| Formula | Case | Theory | Result |
|---|---|---|---|
| gaseous Ta(NtBu)(OH)⁻ | doublet, anion of: (tert-butylimido)(hydroxo)tantalum | ωB97X-D3(BJ) | Ta-N distance 1.809 Å; Ta-O distance 1.976 Å; N-Ta-O angle 152 degrees |
| the gas-phase protolysis TaF5 + (CH3)3CNH2 → Ta((CH3)3CNH)F4 + HF | - | ωB97X-D3(BJ) | Ta-N distance (new bond in the first product) 1.94 Å; Ta-N Mayer bond order (new bond in the first product) 1.27; Hirshfeld charge on the Ta in the first product 0.92 e; H-F distance (new bond in the second product) 0.93 Å; H-F Mayer bond order (new bond in the second product) 0.97 |
| the first intermediate in the aqueous cleavage of the Ta-N bond of TaO(OH)2-NHTaO(OH)2 (a cluster model of the oxidised surface of a nitride of Ta) by H2O2 (keeping its O-O bond) | 3 further explicit waters, etchant at 1 mol/L, a path on which the metal first binds the new group; at this point: with the bond whole and a new group other than water on the metal | B3LYP-D4/C-PCM | Ta-N distance (bond to the leaving group) 2.288 Å |
| the gas-phase ligand exchange TaBr5 + SiH3N(CH3)2 → Ta(N(CH3)2)Br4 + SiH3Br | - | ωB97X-D3(BJ) | Ta-N distance (new bond in the first product) 1.90 Å; Ta-N Mayer bond order (new bond in the first product) 1.37; Hirshfeld charge on the Ta in the first product 0.55 e; Si-Br distance (new bond in the second product) 2.21 Å; Si-Br Mayer bond order (new bond in the second product) 1.13; Hirshfeld charge on the Si in the second product 0.31 e |
| gaseous Ta(NtBu)H⁻ | doublet, anion of: (tert-butylimido)hydridotantalum | ωB97X-D3(BJ) | Ta-N distance 1.786 Å; Ta-H distance (center to ligand) 1.887 Å; H-Ta-N angle 126 degrees |
| gaseous Ta(NMe2)2 | name: bis(dimethylamido)tantalum | ωB97X-D3(BJ) | Ta-N distance (center to ligand) 1.942 Å; N-Ta-N angle 133 degrees |
| gaseous Ta(NEtMe)3 | name: tris(ethylmethylamido)tantalum | ωB97X-D3(BJ) | Ta-N distance (center to ligand) 1.968 Å; smallest N-Ta-N angle 117 degrees; largest N-Ta-N angle 123 degrees |
| gaseous Ta(NtBu)H2⁺ | singlet, cation of: (tert-butylimido)dihydridotantalum | ωB97X-D3(BJ) | Ta-N distance 1.703 Å; Ta-H distance (center to ligand) 1.741 Å; H-Ta-H angle 102 degrees; H-Ta-N angle 96 degrees |
| gaseous Ta(NEt)I3⁺ | doublet, cation of: (ethylimido)triiodotantalum | ωB97X-D3(BJ) | Ta-N distance 1.843 Å; shortest Ta-I distance (center to ligand) 2.545 Å; longest Ta-I distance (center to ligand) 2.558 Å; smallest I-Ta-I angle 111 degrees; largest I-Ta-I angle 114 degrees; smallest I-Ta-N angle 102 degrees |
| the transition state of the gas-phase silylation Ta(N(CH3)2)5 + SiH4 → Ta(N(CH3)2)4(SiH3) + HN(CH3)2 | singlet path | ωB97X-D3(BJ) | Ta-N distance (breaking bond) 2.21 Å; Ta-N Mayer bond order (breaking bond) 0.53; H-Si distance (breaking bond) 1.81 Å; H-Si Mayer bond order (breaking bond) 0.48; Ta-Si distance (forming bond) 3.03 Å; Ta-Si Mayer bond order (forming bond) 0.42 |
| gaseous Ta(NH2)3 | name: triamidotantalum | ωB97X-D3(BJ) | Ta-N distance (center to ligand) 1.967 Å; N-Ta-N angle 120 degrees |
| protolytic cleavage of a ligand from TaF₅ by (CH₃)₂NNH₂ yielding Ta(CH₃N(CH₃)NH)F₄ and HF in the gas phase | - | ωB97X-D3(BJ) | Ta-N distance (new bond in the first product) 1.95 Å; Ta-N Mayer bond order (new bond in the first product) 1.46; Hirshfeld charge on the Ta in the first product 0.86 e; H-F distance (new bond in the second product) 0.93 Å; H-F Mayer bond order (new bond in the second product) 0.97 |
| gaseous Ta(NMe2)3⁺ | doublet, cation of: tris(dimethylamido)tantalum | ωB97X-D3(BJ) | Ta-N distance (center to ligand) 1.927 Å; N-Ta-N angle 119 degrees |
| gaseous Ta(NtBu)(OtBu)3 | - | PBE0-D3(BJ) | Ta-N distance (centre to ligand) 1.774 Å; Ta-O distance (centre to ligand) 1.893 Å; intrinsic atomic orbital charge on the central Ta 1.60 e; Bader charge on the central Ta 2.76 e |